DFT results

## tetragonal WNi8 [I4/mmm]
PET-OMat-S (machine-learned potential) results
arithmetic mean of the Voigt and Reuss shear moduli: 92.80 GPa
polycrystalline Young's modulus (Hill): 243.3 GPa
elastic modulus C11: 367.6 GPa
elastic modulus C12: 96.38 GPa
elastic modulus C13: 177.3 GPa
elastic modulus C33: 289.5 GPa

## monoclinic KTlGe2H6 [Pm]
PET-OMat-S (machine-learned potential) results
arithmetic mean of the Voigt and Reuss shear moduli: 3.25 GPa
polycrystalline Young's modulus (Hill): 8.63 GPa
Voigt-Reuss-Hill Poisson ratio ν_VRH: 0.326
polycrystalline longitudinal sound velocity: 1.870 km s⁻¹
transverse acoustic velocity vT in polycrystalline form: 0.949 km s⁻¹
Debye temperature ΘD from the average sound velocity: 120.5 K